Computed values

We ran DFT (r2SCAN) on an orthorhombic CdHf2N3(203) slab (Pnma, No. 62) and found that its surface energy is 0.98 J/m².

We ran DFT (r2SCAN) on an orthorhombic Zr2Au3Al4(101) slab (Cmce, No. 64) and found that its surface energy is 1.46 J/m².

We ran r²SCAN+U+rVV10 on a triclinic Cr5(PO4)4(11-1) slab (P-1, No. 2) and found that its surface energy is 0.88 J/m².

When a tetragonal Hf2GaSbP2(001) slab (P-4m2, No. 115) is calculated with r²SCAN+rVV10, the surface energy is 0.40 J/m².

We ran DFT (PBEsol) on the (011) surface of Nb36MnSi23 (Pmm2) (no spin) and found that its surface energy is 2.37 J/m².

We ran DFT (r2SCAN) on an orthorhombic Fe5Ir(111) slab (Cmmm, No. 65) and found that its surface energy is 2.58 J/m².

When an orthorhombic Hf3Ni4As4(011) slab (Immm, No. 71) (no spin) is calculated with DFT (r2SCAN), the surface energy is 1.14 J/m².

When a rhombohedral PtBrCl(12-32) slab (R-3m, No. 166) is calculated with r²SCAN+rVV10, the surface energy is 0.18 J/m².

When a cubic Ba3Ir4In4(211) slab (I-43m, No. 217) is calculated with DFT (r2SCAN), the surface energy is 0.87 J/m².

When a paraelectric lithium metaniobate(01-15) slab (R-3c, No. 167) is calculated with r²SCAN+rVV10 (remark: perhaps lowered by a distortion), the surface energy is 1.19 J/m².

We ran r²SCAN+rVV10 on an orthorhombic ThTaGe2(011) slab (Pnma, No. 62) and found that its surface energy is 1.64 J/m².

When a rhombohedral Y2AuZn16(10-11) slab (R3m, No. 160) is calculated with DFT (r2SCAN), the surface energy is 1.25 J/m².

We ran DFT (r2SCAN) on a tetragonal Sc4CoRu3(100) slab (I4/mmm, No. 139) and found that its surface energy is 1.94 J/m².

When a tetragonal NaInSe2(101) slab (I-42d, No. 122) is calculated with r²SCAN+rVV10, the surface energy is 0.48 J/m².

When a hexagonal Ti4AlC3(10-10) slab (P63/mmc, No. 194) is calculated with DFT (PBEsol), the surface energy is 2.29 J/m².

We ran DFT (r2SCAN) on the (131) surface of Ho3CO2 (C2/c) and found that its surface energy is 1.21 J/m².

We ran r²SCAN+rVV10 on the (211) surface of Cs3ZnBr5 (I4/mcm) and found that its surface energy is 0.26 J/m².

We ran DFT (r2SCAN) on a triclinic Ag16Cu8MoP7Se32(001) slab (P1, No. 1) and found that its surface energy is 0.33 J/m².

We ran r²SCAN+rVV10 on a hexagonal YCu2Ga3(20-21) slab (P6/mmm, No. 191) and found that its surface energy is 1.34 J/m².

We ran DFT (r2SCAN) on a rhombohedral Mo6Co7(10-11) slab (R-3m, No. 166) and found that its surface energy is 2.97 J/m².

When a triclinic Mg3AuAl4(HPO4)4(PO4)4·8H2O(1-11) slab (P1, No. 1) is calculated with DFT (r2SCAN) (remark: perhaps lowered by a distortion), the surface energy is 0.60 J/m².

When an orthorhombic ordered TiGe0.5Si1.5(111) slab (C2221, No. 20) is calculated with DFT (PBEsol), the surface energy is 1.92 J/m².

We ran DFT (r2SCAN) on a hexagonal Ca3Cu8Sn4(11-20) slab (P63mc, No. 186) and found that its surface energy is 1.02 J/m².

When a cubic HfMnFe4(210) slab (F-43m, No. 216) is calculated with DFT (r2SCAN), the surface energy is 2.41 J/m².